Relaxed structures from a DFT study of these cases:
- a C vacancy with 2 N in place of 2 Si beside it near the interface of SiO2 on the polar faces of 4H-SiC
- a C vacancy near the interface of SiO2 on the polar faces of 4H-SiC

They can include metastable forms and reference structures, such as a clean host or a free molecule. Learned potentials proposed many of the starting structures, and made any amorphous part.

A periodic cell (C90H8N2O63Si118, charge -1, net moment 1 μB), relaxed in r2SCAN:
281
Lattice="11.0972 0 0 -0.4268 11.089 0 -0.8096 0.6209 25.9901" pbc="T T T"
C 4.062 4.612 0.516
C 3.173 7.604 0.635
C 7.965 1.018 0.749
C 4.938 1.611 0.658
C 0.976 5.278 0.74
C 6.159 6.839 0.711
C 8.276 9.008 0.705
C 10.854 0.091 0.77
C 1.89 2.359 0.772
C 10.017 3.028 0.792
C 7.037 3.866 0.789
C 9.187 6.044 0.826
C 0.187 8.265 0.815
C 5.31 9.793 0.792
C 2.322 10.538 0.769
Si 2.757 5.832 1.187
Si 3.63 2.874 1.252
Si 5.741 5.105 1.309
Si 4.88 8.062 1.348
Si 7.037 10.299 1.29
Si 1.464 0.639 1.394
Si 6.601 2.151 1.365
Si 0.608 3.556 1.399
Si 8.741 4.294 1.405
Si 7.856 7.299 1.362
Si 1.9 8.796 1.359
Si 9.987 9.478 1.387
Si 4.04 11.019 1.377
Si 9.637 1.343 1.509
Si -0.221 6.561 1.452
C 2.756 5.824 3.136
C 6.601 2.126 3.249
C 3.626 2.875 3.177
C 5.734 5.086 3.206
C 7.881 7.294 3.243
C 4.883 8.048 3.23
C 1.913 8.784 3.244
C 7.04 10.289 3.206
C 1.475 0.645 3.271
C 9.608 1.365 3.343
C 0.619 3.585 3.273
C 8.74 4.33 3.275
C -0.214 6.546 3.304
C 10.007 9.498 3.266
C 4.043 11.012 3.254
Si 2.341 4.107 3.832
Si 4.456 6.315 3.844
Si 6.176 0.407 3.887
Si 3.193 1.151 3.878
Si 0.219 1.87 3.941
Si 8.303 2.608 3.915
Si 5.319 3.361 3.864
Si 10.445 4.819 3.916
Si 7.444 5.568 3.872
Si 1.504 7.054 3.874
Si 9.589 7.781 3.902
Si 6.598 8.546 3.853
Si 3.614 9.286 3.89
Si 0.628 10.003 3.898
Si 8.734 10.727 3.914
C 2.34 4.112 5.727
C 4.465 6.315 5.747
C 6.6 8.54 5.747
C 6.18 0.394 5.781
C 3.198 1.144 5.776
C 0.213 1.87 5.813
C 8.301 2.604 5.794
C 5.324 3.352 5.76
C 10.437 4.824 5.796
C 7.448 5.568 5.76
C 1.502 7.062 5.769
C 9.593 7.784 5.779
C 3.621 9.285 5.783
C 0.634 10.008 5.787
C 8.736 10.729 5.79
Si 1.501 0.641 6.436
Si 9.589 1.369 6.408
Si 6.59 2.11 6.431
Si 3.61 2.878 6.388
Si 0.646 3.606 6.402
Si 8.718 4.33 6.415
Si 5.74 5.076 6.391
Si 2.768 5.823 6.401
Si -0.208 6.557 6.394
Si 7.874 7.3 6.377
Si 4.895 8.042 6.393
Si 1.923 8.791 6.431
Si 10.025 9.508 6.414
Si 7.028 10.252 6.413
Si 4.053 11.008 6.447
C 3.591 2.893 8.233
C 7.875 7.3 8.245
C 1.512 0.643 8.319
C 9.589 1.362 8.274
C 6.589 2.083 8.327
C 0.643 3.608 8.271
C 8.707 4.321 8.309
C 5.737 5.069 8.272
C 2.764 5.83 8.288
C -0.203 6.563 8.264
C 4.903 8.038 8.28
C 1.934 8.807 8.331
C 10.034 9.51 8.29
C 7.037 10.248 8.296
C 4.076 11.003 8.354
Si 9.171 6.083 8.847
Si 7.897 0.867 8.949
Si 10.046 3.077 8.87
Si 6.952 3.792 8.93
Si 4.027 4.578 8.94
Si 1.064 5.323 8.926
Si 6.178 6.791 8.903
Si 3.203 7.549 8.937
Si 0.225 8.285 8.925
Si 8.326 9.008 8.911
Si -0.634 11.24 8.927
Si 4.835 1.692 9.024
Si 1.925 2.385 8.95
Si 5.349 9.747 8.954
Si 2.397 10.546 9.021
N 8.039 0.699 10.71
C 10.057 3.031 10.726
C 9.173 6.064 10.687
N 5.544 9.592 10.705
C 1.977 2.367 10.823
C 6.92 3.68 10.846
C 4.051 4.523 10.808
C 1.066 5.314 10.83
C 6.197 6.774 10.793
C 3.241 7.559 10.833
C 0.247 8.283 10.808
C 8.351 8.981 10.796
C -0.642 11.238 10.81
C 2.447 10.602 10.963
Si 8.738 4.281 11.125
Si 1.484 0.694 11.447
Si 9.567 1.351 11.409
Si 3.987 2.441 11.396
Si 5.697 5.068 11.42
Si -0.233 6.534 11.411
Si 7.906 7.254 11.393
Si 4.957 8.067 11.423
Si 10.049 9.512 11.4
Si 7.063 10.227 11.351
Si 0.674 3.565 11.462
Si 2.803 5.77 11.455
Si 1.961 8.821 11.454
C 3.89 0.354 11.822
C 6.189 2.753 11.764
C 8.742 4.369 12.836
C 6.575 2.31 13.152
C 6.977 10.326 13.227
C 1.427 0.689 13.306
C 5.784 5.122 13.294
C -0.289 6.534 13.312
C 7.89 7.281 13.287
C 1.859 8.797 13.314
C 9.996 9.556 13.268
C 3.905 11.038 13.275
C 9.539 1.448 13.381
C 0.559 3.617 13.418
C 2.781 5.858 13.364
C 4.912 8.101 13.362
C 3.579 2.915 13.545
Si 6.078 0.513 13.747
Si 8.333 2.89 13.824
Si 7.617 5.45 13.807
Si 9.586 7.816 13.849
Si 10.199 4.791 13.862
Si 4.536 6.342 13.913
Si 1.42 7.067 13.899
Si 6.642 8.564 13.922
Si 0.591 10.052 13.902
Si 8.69 10.791 13.884
Si 3.112 1.19 13.999
Si 0.183 1.874 13.992
Si 5.273 3.466 13.982
Si 2.263 4.173 14.036
Si 3.536 9.262 13.98
C 8.697 4.398 15.147
H 1.253 7.146 15.344
O 6.038 0.628 15.391
O 4.783 6.225 15.549
O 9.512 7.961 15.482
O 8.685 10.552 15.522
O 2.904 1.004 15.637
O 5.585 3.678 15.604
O 6.965 8.614 15.559
O 3.354 8.996 15.622
O 0.618 10.195 15.558
O 0.354 1.648 15.665
O 1.958 4.504 15.659
Si 8.466 9.043 16.101
Si 1.468 0.539 16.231
H 8.661 4.414 16.234
Si 5.197 4.971 16.503
Si 6.185 0.808 16.988
H 10.364 1.752 17.079
Si 2.395 5.166 17.07
O 2.438 6.784 17.071
Si 3.073 8.279 17.065
O 7.433 1.797 17.262
O 3.883 4.602 17.376
O 6.266 5.368 17.647
O 4.873 1.498 17.668
O 8.757 9.009 17.671
O 6.013 10.428 17.654
O 1.578 0.429 17.841
O 4.522 8.188 17.766
O 9.984 1.561 17.951
O 2.089 9.138 18.031
O 1.511 4.642 18.327
Si 8.562 2.166 18.357
O 8.665 3.789 18.512
Si 5.574 9.127 18.528
O 8.929 6.507 18.667
Si 8.383 8.023 18.893
Si 1.468 10.337 18.925
O 6.773 8.133 18.969
Si 4.556 2.258 19.069
O 2.993 2.641 19.228
Si 5.868 5.087 19.23
O 5.498 3.521 19.347
Si 8.675 5.105 19.459
Si 1.886 3.737 19.628
H 4.804 5.956 19.724
O 0.078 9.992 19.667
O 8.121 1.453 19.751
O 4.906 9.661 19.886
O 7.207 5.283 20.125
O 2.515 10.69 20.137
O 4.96 1.223 20.237
O 0.528 3.027 20.162
O 9.029 8.6 20.247
O 9.785 4.888 20.611
Si 4.073 10.82 20.611
Si 10.078 9.689 20.81
O 2.438 4.657 20.879
Si 8.656 1.176 21.247
Si -0.526 3.621 21.255
O 9.242 10.994 21.285
O 9.518 2.486 21.687
O 1.056 6.705 21.761
O -0.272 9.013 22.083
O 7.351 0.95 22.203
Si 1.649 5.247 22.174
O 4.528 10.7 22.165
O 0.394 4.227 22.47
Si 0.186 7.634 22.765
Si 5.625 11.52 23.05
O 9.969 6.775 23.215
O 2.524 5.49 23.517
O 5.22 1.547 23.844
O 8.84 4.439 24.11
O 1.138 7.919 24.051
O 4.106 3.68 24.233
O 9.768 2.011 24.316
O 5.074 5.97 24.32
O 3.936 8.162 24.277
O 6.678 8.22 24.294
O 2.398 10.103 24.346
O 8.708 10.359 24.34
O 6.16 10.619 24.268
O 0.004 11.215 24.344
O 2.622 1.566 24.38
Si 9.598 5.856 24.486
Si 3.673 5.155 24.619
Si 4.078 2.184 24.766
Si 5.319 7.49 24.836
Si 2.443 8.546 24.778
Si 7.312 9.654 24.839
Si 1.503 11.3 24.92
Si 9.635 11.607 24.896
Si 8.804 3.099 25.056
O 7.454 2.113 25.336
O -0.084 5.648 25.296
O 8.555 6.741 25.366
H 1 2.993 25.667
H 6.258 4.472 25.684
H -0.639 8.836 25.709
H 4.471 10.426 25.689

A periodic cell (C90H8N2O63Si118, charge -4), relaxed in r2SCAN:
281
Lattice="11.0972 0 0 -0.4268 11.089 0 -0.8096 0.6209 25.9901" pbc="T T T"
C 4.071 4.618 0.506
C 3.181 7.61 0.626
C 7.979 1.029 0.741
C 4.952 1.618 0.652
C 0.988 5.286 0.732
C 6.17 6.846 0.699
C 8.287 9.018 0.693
C 10.867 0.1 0.763
C 1.903 2.366 0.764
C 10.034 3.039 0.784
C 7.049 3.875 0.776
C 9.2 6.054 0.812
C 0.199 8.276 0.802
C 5.321 9.803 0.782
C 2.334 10.547 0.764
Si 2.767 5.837 1.192
Si 3.641 2.88 1.257
Si 5.753 5.112 1.309
Si 4.891 8.073 1.346
Si 7.049 10.308 1.292
Si 1.478 0.648 1.4
Si 6.616 2.161 1.367
Si 0.625 3.565 1.402
Si 8.754 4.304 1.403
Si -0.209 6.572 1.447
Si 7.869 7.308 1.359
Si 1.91 8.805 1.362
Si 9.999 9.487 1.389
Si 4.052 11.028 1.382
Si 9.649 1.354 1.51
C 2.768 5.827 3.129
C 6.613 2.135 3.238
C 3.639 2.88 3.17
C 5.744 5.094 3.194
C 7.895 7.305 3.227
C 4.895 8.059 3.215
C 1.926 8.791 3.238
C 7.054 10.298 3.195
C 4.055 11.021 3.248
C 1.49 0.653 3.267
C 9.623 1.375 3.333
C 0.64 3.594 3.265
C 8.755 4.34 3.261
C -0.202 6.56 3.288
C 10.019 9.507 3.258
Si 4.467 6.327 3.842
Si 6.19 0.415 3.893
Si 3.208 1.16 3.895
Si 0.232 1.881 3.946
Si 8.314 2.616 3.919
Si 5.328 3.368 3.872
Si 2.363 4.107 3.853
Si 10.466 4.831 3.91
Si 7.457 5.579 3.872
Si 1.516 7.059 3.878
Si 9.6 7.791 3.909
Si 6.611 8.553 3.856
Si 3.628 9.294 3.896
Si 0.639 10.013 3.907
Si 8.747 10.738 3.921
C 7.461 5.579 5.74
C 4.471 6.33 5.721
C 6.613 8.545 5.733
C 6.191 0.4 5.765
C 3.213 1.151 5.785
C 0.228 1.883 5.8
C 8.31 2.613 5.779
C 5.332 3.359 5.75
C 2.37 4.105 5.75
C 10.468 4.838 5.766
C 1.517 7.063 5.759
C 9.605 7.794 5.774
C 3.634 9.292 5.776
C 0.644 10.018 5.784
C 8.747 10.741 5.78
Si 9.6 1.386 6.422
Si 6.597 2.118 6.45
Si 0.66 3.616 6.414
Si 8.75 4.343 6.398
Si 5.744 5.092 6.384
Si 2.788 5.828 6.416
Si -0.196 6.566 6.403
Si 7.884 7.305 6.395
Si 4.911 8.047 6.403
Si 1.933 8.794 6.433
Si 10.03 9.522 6.432
Si 7.037 10.259 6.427
Si 1.507 0.655 6.453
Si 3.645 2.869 6.45
Si 4.073 11.009 6.458
C 8.761 4.343 8.23
C 5.732 5.092 8.222
C 7.885 7.308 8.249
C 1.513 0.658 8.32
C 9.604 1.388 8.255
C 6.585 2.103 8.309
C 3.649 2.848 8.334
C 0.664 3.623 8.267
C 2.785 5.828 8.294
C -0.188 6.579 8.259
C 4.918 8.038 8.274
C 1.939 8.806 8.307
C 10.036 9.53 8.291
C 7.041 10.254 8.275
C 4.09 10.984 8.349
Si 10.045 3.099 8.878
Si 7.013 3.853 8.893
Si 1.076 5.34 8.937
Si 9.182 6.084 8.866
Si 6.19 6.783 8.931
Si 3.22 7.559 8.94
Si 0.228 8.306 8.93
Si 8.321 9.031 8.94
Si 7.898 0.896 8.99
Si 1.926 2.4 8.974
Si 4.07 4.579 8.959
Si 5.376 9.741 8.971
Si 2.392 10.54 9.009
Si -0.649 11.271 8.96
Si 4.907 1.587 9.106
C 7.03 3.992 10.624
C 10.045 3.094 10.723
C 9.224 6.107 10.697
N 5.53 9.596 10.703
C 7.984 0.769 10.756
N 4.552 1.496 10.849
C 1.868 2.445 10.846
C 4.063 4.558 10.844
C 1.081 5.357 10.83
C 6.177 6.802 10.814
C 3.246 7.586 10.827
C 0.259 8.332 10.801
C 8.347 8.986 10.811
C -0.626 11.289 10.824
C 2.418 10.605 10.897
Si 8.691 4.324 11.125
Si 9.523 1.405 11.437
Si 5.822 5.019 11.411
Si -0.22 6.586 11.403
Si 7.913 7.262 11.393
Si 4.974 8.085 11.42
Si 1.967 8.857 11.435
Si 10.04 9.561 11.401
Si 7.046 10.277 11.385
Si 1.515 0.709 11.462
Si 3.587 2.797 11.537
Si 0.583 3.63 11.472
Si 2.813 5.828 11.457
C 3.83 0.462 11.706
C 8.738 4.332 12.855
C 3.987 11.064 13.203
C 1.417 0.689 13.306
C 5.825 5.087 13.321
C -0.266 6.552 13.298
C 7.912 7.271 13.291
C 1.889 8.822 13.297
C 10.015 9.563 13.278
C 7.008 10.274 13.28
C 9.563 1.464 13.431
C 0.566 3.646 13.436
C 2.796 5.878 13.361
C 4.933 8.093 13.354
C 3.591 2.955 13.469
Si 3.149 1.172 13.842
C 6.635 2.183 13.777
Si 7.649 5.44 13.825
Si 9.602 7.82 13.839
Si 6.142 0.474 13.869
Si 8.295 2.858 13.896
Si 10.188 4.806 13.869
Si 4.571 6.332 13.895
Si 1.437 7.095 13.874
Si 6.67 8.547 13.925
Si 3.586 9.299 13.931
Si 0.605 10.065 13.893
Si 8.699 10.797 13.896
Si 0.182 1.887 13.991
Si 5.37 3.4 14.034
Si 2.271 4.202 14.03
C 8.771 4.483 15.182
H 1.272 7.173 15.319
O 2.951 1.06 15.539
O 9.548 7.957 15.486
O 5.468 11.223 15.522
O 4.739 6.31 15.563
O 6.977 8.547 15.584
O 3.363 9.014 15.599
O 0.673 10.218 15.559
O 8.7 10.525 15.552
O 0.393 1.678 15.679
O 5.343 3.748 15.691
O 2.047 4.51 15.681
Si 8.468 9.009 16.09
Si 1.545 0.584 16.168
H 8.778 4.586 16.265
Si 5.129 5.074 16.537
Si 6.142 0.639 17.006
H 10.353 1.664 17.013
Si 3.079 8.304 17.026
Si 2.37 5.227 17.088
O 2.346 6.846 17.095
O 7.363 1.694 17.229
O 3.862 4.798 17.53
O 4.832 1.372 17.677
O 6.248 5.42 17.674
O 8.708 8.946 17.681
O 1.639 0.477 17.802
O 4.516 8.158 17.772
O 9.949 1.511 17.889
O 6.059 10.384 17.887
O 2.143 9.185 18.034
Si 8.516 2.096 18.275
O 1.47 4.638 18.324
O 8.622 3.721 18.466
Si 5.548 9.044 18.618
O 8.901 6.444 18.662
Si 8.359 7.96 18.893
Si 1.483 10.382 18.881
Si 4.566 2.195 19.036
O 6.753 8.061 19.086
O 3.016 2.634 19.213
Si 5.856 5.037 19.225
O 5.521 3.455 19.277
Si 8.651 5.026 19.418
Si 1.896 3.719 19.592
O 0.078 10.019 19.613
O 8.12 1.421 19.714
H 4.817 5.864 19.83
O 4.806 9.536 19.971
O 7.205 5.188 20.132
O 4.971 1.179 20.233
O 0.559 2.975 20.15
O 9.078 8.529 20.225
O 2.481 10.723 20.152
O 9.784 4.813 20.558
Si 4.044 10.788 20.62
Si 10.094 9.661 20.751
O 2.437 4.632 20.863
Si 8.654 1.136 21.198
Si -0.516 3.568 21.217
O 9.22 10.938 21.247
O 9.541 2.424 21.663
O 1.061 6.681 21.746
O -0.233 9.008 22.034
O 7.352 0.93 22.173
Si 1.646 5.218 22.153
O 4.504 10.707 22.184
O 0.385 4.201 22.44
Si 0.204 7.633 22.737
Si 5.626 11.523 23.034
O 9.982 6.785 23.2
O 2.518 5.46 23.502
O 5.242 1.562 23.837
O 1.159 7.92 24.021
O 8.856 4.448 24.1
O 4.127 3.686 24.229
O 9.786 2.025 24.311
O 5.067 5.984 24.299
O 3.944 8.177 24.267
O 6.682 8.232 24.283
O 2.396 10.107 24.339
O 8.717 10.375 24.331
O 6.171 10.629 24.254
O 0.016 11.231 24.337
O 2.644 1.569 24.371
Si 9.612 5.867 24.476
Si 3.673 5.157 24.614
Si 4.097 2.191 24.767
Si 5.324 7.5 24.831
Si 2.449 8.552 24.775
Si 7.321 9.666 24.835
Si 1.514 11.31 24.922
Si 9.647 11.62 24.896
Si 8.822 3.111 25.056
O 7.471 2.126 25.325
O -0.071 5.663 25.282
O 8.564 6.75 25.348
H 1.013 2.998 25.66
H 6.27 4.479 25.672
H -0.625 8.852 25.698
H 4.481 10.441 25.68

A periodic cell (C90H8N2O63Si118, charge +4), relaxed in r2SCAN:
281
Lattice="11.0972 0 0 -0.4268 11.089 0 -0.8096 0.6209 25.9901" pbc="T T T"
C 4.062 4.613 0.51
C 3.174 7.606 0.626
C 7.964 1.02 0.743
C 4.933 1.615 0.658
C 0.976 5.282 0.731
C 6.159 6.842 0.705
C 8.278 9.009 0.702
C 10.854 0.096 0.763
C 1.89 2.363 0.771
C 10.016 3.029 0.789
C 7.036 3.869 0.786
C 9.189 6.047 0.822
C 0.188 8.27 0.811
C 5.307 9.796 0.792
C 2.321 10.541 0.765
Si 3.631 2.88 1.228
Si 2.759 5.835 1.158
Si 6.598 2.154 1.342
Si 5.739 5.11 1.283
Si 7.856 7.301 1.341
Si 4.879 8.063 1.324
Si 1.902 8.799 1.334
Si 7.038 10.301 1.261
Si 1.462 0.641 1.372
Si 0.607 3.559 1.377
Si 8.743 4.295 1.383
Si -0.219 6.565 1.432
Si 9.986 9.481 1.363
Si 4.036 11.023 1.356
Si 9.639 1.345 1.49
C 2.759 5.825 3.14
C 3.627 2.878 3.181
C 5.735 5.09 3.207
C 7.882 7.298 3.241
C 4.884 8.051 3.23
C 1.915 8.787 3.243
C 7.04 10.292 3.204
C 1.477 0.649 3.272
C 9.609 1.369 3.344
C 6.601 2.131 3.251
C 0.624 3.59 3.277
C 8.741 4.335 3.275
C -0.211 6.551 3.302
C 10.008 9.502 3.264
C 4.043 11.016 3.257
Si 3.192 1.158 3.847
Si 5.319 3.367 3.835
Si 2.346 4.109 3.81
Si 7.445 5.574 3.844
Si 4.458 6.319 3.818
Si 1.507 7.055 3.845
Si 6.6 8.551 3.826
Si 6.179 0.409 3.854
Si 0.219 1.874 3.916
Si 8.305 2.612 3.884
Si 10.449 4.824 3.888
Si 9.59 7.785 3.875
Si 3.616 9.288 3.858
Si 0.627 10.006 3.868
Si 8.734 10.729 3.888
C 2.349 4.111 5.748
C 6.601 8.546 5.747
C 6.182 0.4 5.788
C 3.198 1.151 5.786
C 0.214 1.874 5.816
C 8.305 2.61 5.798
C 5.326 3.359 5.772
C 10.445 4.83 5.794
C 7.451 5.574 5.761
C 4.47 6.321 5.754
C 1.506 7.062 5.768
C 9.596 7.788 5.775
C 3.622 9.288 5.787
C 0.635 10.011 5.786
C 8.735 10.734 5.789
Si 7.878 7.309 6.347
Si 1.496 0.642 6.395
Si 9.591 1.369 6.38
Si 6.597 2.118 6.375
Si 3.618 2.88 6.361
Si 0.646 3.611 6.374
Si 8.728 4.342 6.371
Si 5.748 5.089 6.36
Si 2.773 5.83 6.376
Si -0.207 6.564 6.362
Si 4.902 8.047 6.366
Si 1.919 8.789 6.385
Si 10.023 9.51 6.382
Si 7.033 10.252 6.388
Si 4.053 11.008 6.381
C 7.877 7.31 8.24
C 1.507 0.648 8.335
C 9.591 1.368 8.274
C 3.611 2.885 8.3
C 0.648 3.615 8.273
C 8.729 4.333 8.305
C 5.75 5.078 8.296
C 2.768 5.835 8.295
C -0.199 6.571 8.258
C 4.904 8.046 8.286
C 1.93 8.802 8.328
C 10.032 9.516 8.286
C 7.036 10.255 8.304
C 6.6 2.093 8.36
C 4.074 11.004 8.384
Si 10.05 3.081 8.844
Si 7.004 3.823 8.848
Si 9.178 6.106 8.82
Si 7.916 0.86 8.938
Si 4.87 1.664 8.883
Si 1.905 2.394 8.917
Si 4.035 4.611 8.915
Si 1.06 5.337 8.907
Si 6.188 6.814 8.882
Si 3.206 7.555 8.914
Si 0.211 8.289 8.898
Si 8.327 9.013 8.889
Si 5.364 9.739 8.944
Si 2.371 10.52 8.912
Si -0.648 11.238 8.899
N 8.032 0.726 10.729
C 10.037 3.046 10.718
C 9.17 6.101 10.675
N 5.51 9.627 10.729
C 1.907 2.406 10.829
C 4.032 4.606 10.829
C 1.052 5.337 10.832
C 6.19 6.798 10.789
C 3.229 7.585 10.834
C 0.217 8.295 10.802
C 8.338 9 10.79
C -0.643 11.247 10.801
C 6.939 3.697 10.857
C 2.459 10.561 10.975
Si 8.819 4.352 11.126
Si 7.063 10.233 11.348
Si 9.558 1.37 11.422
Si 5.697 5.14 11.442
Si -0.25 6.555 11.414
Si 7.9 7.282 11.395
Si 4.947 8.084 11.434
Si 10.025 9.523 11.405
Si 1.411 0.739 11.458
Si 3.61 2.884 11.466
Si 0.599 3.622 11.474
Si 2.757 5.845 11.475
Si 1.897 8.716 11.479
C 6.645 2.759 11.777
C 3.404 10.895 11.88
C 8.73 4.387 12.838
C 6.558 2.291 13.072
C 6.974 10.318 13.225
C 3.899 11.017 13.15
C 1.413 0.7 13.279
C 5.787 5.133 13.282
C -0.309 6.554 13.313
C 7.88 7.295 13.285
C 1.83 8.795 13.325
C 9.98 9.576 13.266
C 9.524 1.464 13.405
C 0.535 3.64 13.411
C 2.764 5.881 13.379
C 4.907 8.103 13.38
C 3.565 2.929 13.462
Si 6.129 0.481 13.742
Si 7.62 5.484 13.825
Si 8.41 2.945 13.889
Si 10.192 4.833 13.885
Si 4.528 6.341 13.949
Si 1.378 7.067 13.947
Si 9.568 7.839 13.868
Si 0.557 10.06 13.927
Si 8.685 10.796 13.921
Si 3.046 1.217 13.986
Si 0.178 1.902 14.027
Si 5.274 3.505 13.967
Si 6.644 8.559 13.957
Si 2.203 4.224 14.067
Si 3.49 9.125 14.059
C 8.703 4.446 15.171
O 5.975 0.668 15.336
H 1.213 7.16 15.388
O 9.51 7.976 15.484
O 8.669 10.55 15.533
O 2.939 0.958 15.582
O 0.444 1.705 15.638
O 5.549 3.652 15.563
O 4.807 6.198 15.551
O 6.969 8.608 15.566
O 0.604 10.233 15.555
O 1.934 4.495 15.659
O 3.315 8.948 15.654
Si 8.465 9.045 16.149
Si 1.466 0.565 16.265
H 8.67 4.431 16.257
Si 5.19 4.942 16.533
Si 6.211 0.786 16.99
Si 2.371 5.135 17.111
O 2.417 6.75 17.058
Si 3.042 8.242 17.149
O 7.535 1.692 17.183
O 3.859 4.555 17.34
O 6.273 5.321 17.64
O 5.985 10.371 17.566
O 4.927 1.52 17.651
O 8.775 9.004 17.695
O 4.505 8.155 17.78
O 1.619 0.442 17.851
O 10.011 1.516 17.981
O 2.034 9.125 18.03
O 1.486 4.59 18.331
Si 8.57 2.126 18.372
H -0.35 1.79 18.541
O 8.667 3.756 18.456
Si 5.58 9.101 18.527
O 8.935 6.475 18.618
Si 8.396 7.983 18.908
O 6.782 8.102 18.924
Si 1.455 10.327 18.966
Si 4.569 2.241 19.083
O 3 2.617 19.19
O 5.497 3.512 19.344
Si 5.896 5.069 19.258
Si 8.708 5.071 19.426
Si 1.891 3.691 19.646
O 8.023 1.461 19.748
H 4.834 5.959 19.715
O 0.039 10.034 19.654
O 4.928 9.666 19.864
O 0.526 2.945 20.132
O 7.25 5.255 20.112
O 2.522 10.65 20.144
O 4.955 1.195 20.23
O 9.044 8.549 20.252
O 9.837 4.845 20.545
Si 4.08 10.794 20.629
Si 10.056 9.678 20.817
O 2.429 4.625 20.87
Si 8.602 1.159 21.238
Si -0.524 3.576 21.244
O 9.183 10.972 21.241
O 9.497 2.458 21.645
O 1.05 6.686 21.749
O -0.258 9.017 22.068
O 7.324 0.939 22.213
Si 1.639 5.23 22.169
O 4.527 10.664 22.173
O 0.396 4.186 22.445
Si 0.191 7.63 22.751
Si 5.61 11.498 23.066
O 9.973 6.776 23.205
O 2.515 5.47 23.509
O 5.199 1.52 23.851
O 1.145 7.917 24.038
O 8.831 4.448 24.11
O 4.129 3.68 24.236
O 9.76 2.014 24.302
O 5.075 5.97 24.317
O 3.944 8.171 24.27
O 6.692 8.21 24.29
O 2.406 10.114 24.343
O 8.709 10.357 24.334
O 6.152 10.611 24.29
O -0.001 11.211 24.338
O 2.602 1.587 24.387
Si 9.597 5.862 24.474
Si 3.676 5.153 24.597
Si 4.067 2.185 24.754
Si 5.324 7.492 24.815
Si 2.447 8.552 24.753
Si 7.318 9.645 24.825
Si 1.499 11.306 24.902
Si 9.631 11.61 24.875
Si 8.798 3.103 25.039
O 7.449 2.115 25.338
O -0.085 5.638 25.294
O 8.57 6.755 25.37
H 1.001 2.997 25.665
H 6.256 4.476 25.68
H -0.636 8.838 25.705
H 4.465 10.429 25.688
